Crystal	Symmetry	Theory	Enthalpy of formation [eV atom⁻¹]	expt.
MoOCl$_{3}$ (molybdenum trichloride oxide)	P4$_{2}$nm, #102	r²SCAN+rVV10	-1.45	MoOCl3 (phase not stated): formation enthalpy -623.08 kJ/mol, or -1.2916 eV/atom
AlReWSi$_{3}$	P4mm, #99	DFT (r2SCAN)	-0.40	-
TcTi$_{3}$N	Pm$\bar{3}$m, #221	DFT (r2SCAN)	-0.88	-
Ni$_{2}$CaO$_{4}$	P2$_{1}$/m, #11	r²SCAN+U	-1.66	-
MnCaO$_{2}$	Pmmn, #59	DFT (PBEsol)	-2.09	-
VCaF$_{6}$	Fm$\bar{3}$m, #225	r²SCAN+U	-3.49	-
CH$_{3}$PCl$_{3}$	Cm, #8	r²SCAN+D4	-0.52	-
Lu3Fe5O12	Ia-3d	r²SCAN+U	-2.54	-
Ta$_{5}$Si$_{3}$B	P6$_{3}$/mcm, #193	DFT (r2SCAN)	-0.68	-
ZnSrGe	P$\bar{6}$m2, #187	DFT (r2SCAN)	-0.61	-
Mn$_{4}$Y$_{3}$CaSi$_{4}$	P4mm, #99	DFT (r2SCAN)	-0.61	-
CrTlS$_{2}$	R$\bar{3}$m, #166	r²SCANh	-0.88	-
CdO$_{2}$C$_{2}$N$_{2}$	C2/m, #12	r²SCAN+rVV10	-0.60	-
TcMnRh2	Pmma	DFT (PBEsol)	-0.17	-
CuRhBa$_{2}$Ge$_{2}$	P2$_{1}$, #4	DFT (PBE)	-0.55	-
NiFeY	P4/nmm, #129	DFT (PBE)	-0.03	-